DFT (r2SCAN) predicts that the (010) Cs3SnF5 surface in #72 has a semilocal ionisation energy of 4.52 eV and a semilocal electron affinity of 2.03 eV. DFT (r2SCAN) gives the (010) K2MgO2 surface in #72 a semilocal ionisation energy of 2.96 eV and a semilocal electron affinity of -0.44 eV. r²SCAN+rVV10 gives the (100) surface of CsRbLiGaAs2 in Pbcm (remark: about 0.5 eV more on a face of like energy) a semilocal ionisation energy of 1.37 eV and a semilocal electron affinity of 0.01 eV. r²SCAN+rVV10 gives the (001) LiBa2Th2ONF8 surface in #119 a semilocal ionisation energy of 6.03 eV and a semilocal electron affinity of 2.13 eV. DFT (r2SCAN) predicts that the (101) aragonite-type lanthanum orthoborate surface (against: GaN) has a semilocal ionisation energy of 5.86 eV and a semilocal electron affinity of 0.61 eV. r²SCAN+rVV10 gives the (001) Ba2CuScO3Te surface in #129 a semilocal ionisation energy of 1.94 eV and a semilocal electron affinity of 0.53 eV. r²SCAN+rVV10 predicts that the (10-12) Ac2MgSiN4 surface in #152 has a semilocal ionisation energy of 3.54 eV and a semilocal electron affinity of 1.15 eV. r²SCAN+rVV10 gives the (10-14) face of strontium nitride fluoride (Sr2NF) in #166 (remark: about 0.6 eV more on a face of like energy) a semilocal ionisation energy of 2.64 eV and a semilocal electron affinity of 0.71 eV. r²SCAN+rVV10 gives the (11-20) face of barium hexafluorostannate (BaSnF6) in #148 (atoms: as cut, against: Si) a semilocal ionisation energy of 10.02 eV and a semilocal electron affinity of 3.66 eV. r²SCAN+rVV10 gives the (10-12) surface of PbTiGe4O12 in P-31m a semilocal ionisation energy of 8.12 eV and a semilocal electron affinity of 6.31 eV. r²SCAN+rVV10 predicts that the (11-20) surface of 6H-SiC in P63mc (against: water) has a semilocal ionisation energy of 6.18 eV and a semilocal electron affinity of 3.82 eV. When SiC (6H, P63mc) is measured, the electron affinity is 3.8 eV. When SiC (cubic, F-43m) is measured, the ionisation energy is 7 eV (photoemission threshold). r²SCAN+rVV10 gives the (0001) surface of K4ZnAs2 in R-3m a semilocal ionisation energy of 2.60 eV and a semilocal electron affinity of 1.42 eV.